DFT results

GeSi7 [R3m], As substituting for Ge, under +1% of biaxial strain in the (0001) plane ({111} on the underlying cubic axes), 1 in 4
functional: MACE-MPA-0 (machine-learned potential)
substitutional energy: 0.09 eV